{"compound": "Al2AsSb", "space_group": "R3m", "system": "+1.6% (0001) biaxial strain", "method": "DFT-r2SCAN", "hole effective mass mh* harmonically averaged over directions [m_e]": 0.206}
{"compound": "Na3ScF6", "space_group": "Fm-3m", "method": "DFT-r2SCAN", "remark": "doubtful", "hole effective mass mh* harmonically averaged over directions [m_e]": 3.583}
{"compound": "GeHfO4", "space_group": "P21/m", "system": "+3% uniaxial strain along [100]", "method": "DFT-PBE", "remark": "doubtful", "hole effective mass mh* harmonically averaged over directions [m_e]": 3.008}
{"compound": "InGaAl2N4", "space_group": "P-4m2", "method": "DFT-r2SCAN", "hole effective mass mh* harmonically averaged over directions [m_e]": 0.518}
{"compound": "PbCd4S4Se", "space_group": "I-4m2", "system": "+3% biaxial (100) strain at constant perpendicular cell length", "method": "PBE+D3", "hole effective mass mh* harmonically averaged over directions [m_e]": 1.565}
{"compound": "GeTeO4", "space_group": "Cmmm", "method": "PBE+SOC", "hole effective mass mh* harmonically averaged over directions [m_e]": 0.563}
{"compound": "BaSr3F8", "space_group": "Pm-3m", "method": "DFT (LDA)", "hole effective mass mh* harmonically averaged over directions [m_e]": 2.864}
{"compound": "Cd2Zn2S3Se", "space_group": "P3m1", "method": "DFT-PBEsol", "hole effective mass mh* harmonically averaged over directions [m_e]": 0.307}